Calculations on S substituting for N near the Si3N4/GaN interfaces on both polar faces (3.9 Å deep in GaN, interface 1, Ga-face (0001) GaN/Si3N4) with HISS (remark: one site in one model; shallow levels aren't counted) yield an equilibrium defect charge state across the full band gap of GaN of 1 e.
With ωB97M-V/SMD//B3LYP-D4, we obtain for the aqueous cleavage of the Zr-O bond of ZrF3-OZr(OH)3 (a cluster model of ZrO2) by H3PO4 (3 further explicit waters, etchant at 1 mol/L, a second alternative to the lowest path found, a path on which the metal first binds the new group) (remark: this method missed its lab check; the metal has fewer neighbors than in many solids, so may react far more easily than its film; the metal may hold too few waters; ωB97M-V's barriers on metals are below measured ones; forms with a further bridge, which can be much lower, were left out) a Gibbs energy of activation at 25 °C taken as the largest increase from the reactants or any preceding minimum of 49.3 kJ/mol.
With r2SCAN+rVV10//rev-vdW-DF2, we obtain for Al(iPr2AMD)Cl2 adsorbed on CoAl(110) with mixed Al–Co termination (iPr-amd: N,N'-diisopropylacetamidinate) (remark: the same calculation in rev-vdW-DF2 missed its lab check on binding energies; the program warned about an electronic state; the slab's lower magnetic state isn't used) a Gibbs adsorption energy within the harmonic approximation at 300 °C and 10 Pa of -0.05 eV and a Gibbs adsorption energy within the harmonic approximation at 400 °C and 10 Pa of 0.28 eV.
Calculations on a Ga atom (bonded to 4 O; 3.82 Å from the defect) at an O vacancy holding one H (charge +1; as H on metal; the missing O was bonded to 3 Ga; nearest metals Ga at 1.7 Å, Ga at 2.1 Å, Ga at 2.2 Å, Ga at 3.4 Å and Ga at 3.6 Å) in a-In-Ga-O (cation ratio In:Ga = 1:5) with HSE06 on r2SCAN geometries (remark: such values missed their lab check; a learned potential made the glass; the structure isn't a minimum in HSE06) yield a ⁷¹Ga C_Q of 25.6 MHz.
With HSE06 ΔSCF on r2SCAN+rVV10 geometries, we obtain for an N atom (in C4H12HfN2; bonded to 2 C and Hf, and to Hf of the surface) of the adsorbed product of the step O-H* + O-Hf(NMe2)3* → (O)2Hf(NMe2)2* + HNMe2 (earlier: Hf(NMe2)4 binds at O-H and loses NMe2 as HNMe2) on a-HfO2 functionalized with OH at 6.7 groups/nm² (adsorption density 0.84 nm⁻²) (remark: not checked against measurements; one small patch, and a learned potential made the glass; the product may have lower forms) a N 1s XPS peak shift in binding energy, with N bonded to 2 C and one Hf in vapor-phase Hf(NMe2)4 set to zero of -0.66 eV.
With r2SCAN+rVV10 on r2SCAN geometries, we obtain for one impact of a neutral 25 eV He atom on W(100) without adsorbates (at normal incidence, lateral offsets 0.81 Å from W at the top and 1.67 Å from W 1.5 Å down from the top, surface at 0 K) (remark: not checked against measurements; one trajectory, not a mean; too near zero to tell its sign) a residual energy change ΔE (relaxed slab and departed species at rest minus unperturbed slab and free projectile) of -0.11 eV.
Calculations on the insertion reaction WF6 + GeH2 → W(GeH2F)F5 in the gas phase with ωB97M-V//ωB97X-D3(BJ) (remark: this method missed its lab check on activation energies) yield a relative enthalpy ΔH of the singlet TS in step 1 of 2 at 298 K (separated reactants as zero) of 18.2 kJ/mol.
Calculations on the band of the Si-O stretch of OH bonded to Si (mixed with the bend of OH bonded to Si; motion of the slab's own bonds; 9 modes per cell) at the reacting site after the step O-H* + HfCl4 → O-HfCl3* + HCl on (0001)-oriented SiC (4H polytype) with one OH bonded to each uppermost silicon atom (cell area 1.0 nm²) with rev-vdW-DF2 (remark: not checked against measurements; an idealized termination; the product may have lower forms) yield an absolute IR intensity A per cell (E-field perpendicular to the surface) of 81 km/mol.
Calculations on the wet-etch step in which aqueous HF2⁻ and NH4⁺ together break the Si-Ge bond of the SiGe model SiH(GeH3)(OH)-GeH3 (with 3 extra water molecules treated explicitly, 1 mol L⁻¹ preassembled etchant, via an associative pathway) with r2SCAN-D4/SMD//B3LYP-D4 (remark: this method missed its lab check) yield a G(product complex) − G(separated reactants) at 25 °C of -77.1 kJ/mol.
With G0W0@ωB97X-D3(BJ)//ωB97X-D3(BJ), we obtain for gaseous AlH2(iPr) (name: dihydrido(isopropyl)aluminium) (remark: not checked against measurements) a binding energy of occupied level 8, counted from the highest, with levels of like energy grouped of 15.3 eV, a binding energy of occupied level 9, counted from the highest, with levels of like energy grouped of 15.6 eV, a binding energy of occupied level 10, counted from the highest, with levels of like energy grouped of 19.1 eV, a binding energy of occupied level 11, counted from the highest, with levels of like energy grouped of 22.3 eV and a binding energy of occupied level 12, counted from the highest, with levels of like energy grouped of 24.6 eV.
With r2SCAN meta-GGA, we obtain for an O atom (bonded to 2 In and 1 Zn; 3.21 Å from the defect) at interstitial H (charge -1; as H on metal; nearest metals Zn at 1.7 Å, Ga at 2.0 Å, Zn at 2.0 Å, Ga at 3.1 Å and Zn at 3.2 Å) in amorphous In-Ga-Zn oxide (In:Ga:Zn = 2:1:2) (remark: such values missed their lab check; a learned potential made the glass; usually not the lowest form at this charge) a ¹⁷O quadrupole coupling C_Q (eQV_zz/h) of 4.20 MHz and an asymmetry parameter η of the electric field gradient tensor of 0.72.
Calculations on Si(OSiH3)2(OH)–CH3 + HF·H3O⁺ (aqueous Si–C cleavage, low-k OSG cluster model) (with 3 extra water molecules treated explicitly, 1 mol L⁻¹ preassembled etchant, via an associative pathway) with LC-ωPBE-D3(BJ)/SMD//B3LYP-D4 (remark: this method missed its lab check; the change with temperature is unreliable) yield a common logarithm of the transition-state theory (TST) rate per bond per second with 1 molar pre-associated etchant at 80 °C of -13.3.